Computed values

We ran DD-PBE0 on O_i in amorphous InGaZnO₄ (at a site where it rests at charge 0 as a peroxide ion, with O bonded to Ga at 2.00 Å, Zn at 2.28 Å, and O bonded to Ga at 1.93 Å, Zn at 2.14 Å, In at 2.43 Å) (remark: a learned potential made the glass; not checked against measurements, and a related check on crystals missed; a single hole may be bound too weakly; one site in one model; includes a lasting rearrangement of the glass; a lower form of another sort isn't counted) and found that its transition level below conduction band (-1/-2) is 1.92 eV and its transition level above valence band (-1/-2) is 1.38 eV.